Cl substituting for Mo at the coincidence interface of tetragonal MoSi2(110) with Ti-terminated TiN(111), one solute atom per 0.71 nm², matched at 4:9 surface cells, rotated by 0.1°, TiN strained by 0.9% and 0.6% by r²SCAN (remark: not checked against measurements; an idealized interface, with no sites tried inside the TiN; the conductor would break within itself first) -> free-surface segregation energy from a substitutional site in bulk MoSi2 (negative if bound) (solute on the MoSi2 fracture surface) -6.87 eV